First-principles data

[PBE+D3(BJ)] monoclinic TaSe2 (C2/m), nanosheet, 1 layer: DOS near EF (about ±0.2 eV) = 0.531 states/eV per atom
[PBEsol] trigonal MoNbAs2 (10-10) surface (P-3m1), 14.4 Å film: DOS near EF (about ±0.2 eV) = 0.530 states/eV per atom
[SCAN] orthorhombic WMoGeSi3 (010) surface (Amm2), 6.8 Å film: DOS near EF (about ±0.2 eV) = 0.634 states/eV per atom
[PBEsol] CoPdNi, thin film exposing the (11-20) face, about 8 Å thick, with Fe for the outermost Pd: DOS near EF (about ±0.2 eV) = 1.164 states/eV per atom, spin polarization around the Fermi energy = -76.70 %, highest spin magnetic moment among all atomic sites = 3.084 μB
[r2SCAN] orthorhombic Cs2NF (Imm2): DOS near EF (about ±0.2 eV) = 1.325 states/eV per atom, ⟨vF⟩ = 1.837 10⁵ m/s
[LDA] tetragonal HfW2CrN2 (110) surface (P4mm), 6.4 Å film (remark: doubtful): DOS near EF (about ±0.2 eV) = 0.601 states/eV per atom
[PBEsol] CoTe2, thin film exposing the (010) face, about 9 Å thick, with Se for the outermost Te: DOS near EF (about ±0.2 eV) = 0.819 states/eV per atom
[PBEsol] anti-CdI2-type Ag2F: DOS near EF (about ±0.2 eV) = 0.123 states/eV per atom